First-principles data

Q: What does TM give for δ-Al3Pd2 in P-3m1 (+1% uniaxial strain along [1-100])?
A: The density of states within about 0.2 eV of the Fermi level is 0.241 states/eV per atom.

Task: estimate the r2SCAN+D3(BJ) result for C7H10O5 in P1 (at 3 GPa).
Answer: lattice constant a 4.793 Å, lattice constant b 5.259 Å, lattice constant c 6.700 Å, density 1.822 g/cm³, mean distance to the nearest neighbour 1.114 Å and shortest distance from C to its first shell of neighbours 1.084 Å

Q: What does PBEsol give for TiAlO3 in Pnma (-1.5% uniaxial strain along [010])?
A: The density of states within about 0.4 eV of the Fermi level is 0.438 states/eV per atom, the spin polarisation near the Fermi level is 96.36 %, the largest spin moment on one atom is 0.907 μB, the energy relative to the unstrained cell is 1.097 meV/atom and the uniaxial stress, positive in tension is -2.383 GPa.

Q: What does r2SCAN0 give for C14H10N4O4 in P-1 (-0.8% uniaxial strain along [100])?
A: The computed band gap is 5.21 eV.

Task: estimate the LAK result for HfTi2PdNi3Sb4 in Pm (remark: doubtful: it includes the strain energy of another functional's geometry).
Answer: formation energy -0.41 eV/atom

Q: What does r2SCAN+D3(BJ) give for C8H10P2 in P2_1/c (at 4 GPa)?
A: The computed band gap is 3.19 eV.

Task: estimate the r2SCAN result for Hf5BSn3 in P6_3/mcm.
Answer: volume 19.6 Å³/atom

Q: What does MACE-MPA-0+D3(BJ) (machine-learned potential) give for Na2SrCaMg2Si2N6 in C2?
A: The lowest optical phonon at the zone centre (negative if imaginary) is 72.32 cm⁻¹.

Q: What does PBEsol give for VSe in P63/mmc (-1.2% biaxial strain in the (10-10) plane) (remark: not the ground state)?
A: The computed band gap is 0.00 eV.

Q: What does r2SCAN give for WV2C2 in Cmc2_1 (remark: doubtful: two programs disagree under PBEsol)?
A: The reflectance at 589 nm is 56.47 %, the extinction coefficient at 589 nm is 3.427 and the extinction coefficient at 193 nm is 2.349.

Task: estimate the HSE06 result for Al4CdSb4O in R3m.
Answer: computed smallest direct gap 0.536 eV and hole mass (harmonic mean over directions) 0.221 m_e

Q: What does v2-sregTM give for Pd7Pt in Cmmm?
A: The density of states within about 0.2 eV of the Fermi level is 2.093 states/eV per atom.

Task: estimate the PBEsol+SOC result for Ir2Ti3Ta3 in R32 (on the lattice of Zr3Ti3Ir2).
Answer: density of states within about 0.2 eV of the Fermi level 0.871 states/eV per atom

Task: estimate the SG4 result for CuTa in Pm-3m (remark: doubtful).
Answer: mean Fermi velocity 3.426 10⁵ m/s

Q: What does PET-OMat-S (machine-learned potential) give for BaGe3Te4 in Pm (-0.75% biaxial strain in the (100) plane)?
A: The volume is 32.4 Å³/atom.

Task: estimate the rVV10 result for C10H10F6IN2P in C2/m (remark: doubtful).
Answer: hole mass (harmonic mean over directions) 1.611 m_e

Task: estimate the PET-OMAD-S (machine-learned potential) result for Mg3CdS3Se in Pmm2 (remark: without LO-TO splitting).
Answer: highest zone-center phonon frequency 369 cm-1

Q: What does r2SCAN give for PtHfGe in P6_3mc?
A: The volume is 17.6 Å³/atom.

Task: estimate the HSE06 result for Zn2SbFe3O8 in R-3m.
Answer: formation energy -1.57 eV/atom

Q: What does SG4 give for Au2BaSiS3Se in P1?
A: The volume is 24.1 Å³/atom.

Task: estimate the MS-PBEl result for Bi2SbSe4 in Imma.
Answer: computed band gap 0.00 eV

Q: What does PET-MAD-S 1.6 (machine-learned potential) give for L12 AgCu3 in Pm-3m?
A: The volume is 13.0 Å³/atom.

Task: estimate the PBEsol result for Ag2YGaGeO6 in C2 (at 3 GPa).
Answer: hole mass (harmonic mean over directions) 1.741 m_e

Q: What does HSE06+D3 give for O in Cmme?
A: The computed band gap is 2.05 eV.

Q: What does PET-OMAD-S (machine-learned potential) give for Ga2MoZr2 in P4/mbm?
A: The formation energy is -0.48 eV/atom.

Task: estimate the PBEsol result for Li2AuSb in F-43m (+1.5% uniaxial strain along [110]).
Answer: density 7.982 g/cm³, mean distance to the nearest neighbour 2.813 Å, shortest distance from Au to its first shell of neighbours 2.811 Å, longest distance from Au to its first shell of neighbours 2.834 Å and mean transverse strain -0.526 %

Q: What does HSE06 give for Mo3W2Nb4 in P-3m1 (+1% biaxial strain in the (0001) plane)?
A: The density of states within about 0.2 eV of the Fermi level is 0.454 states/eV per atom.

Q: What does SCAN+rVV10 give for NiCoSrP2 in F222 (F222 order) (remark: doubtful: it includes the strain energy of another functional's geometry)?
A: The energy relative to the I-4m2 order is 2.193 meV/atom.

Task: estimate the PET-MAD-S 1.6 (machine-learned potential) result for Si5Ge3C2 in Cm (at 3 GPa).
Answer: volume 16.0 Å³/atom

Task: estimate the HSE06 result for Fe2LaGe in P6_3/mmc (remark: doubtful: the cell isn't fully relaxed).
Answer: lowest optical phonon at the zone centre (negative if imaginary) 55.03 cm⁻¹

Q: What does PET-OMat-S (machine-learned potential) give for Pb2Cr in P6_222?
A: The formation energy is 0.52 eV/atom.

Q: What does PBEsol give for B6P3AsSb2 in P3m1 (remark: doubtful: the gap is so narrow that the bands may be crossed or inverted)?
A: The computed band gap is 0.09 eV.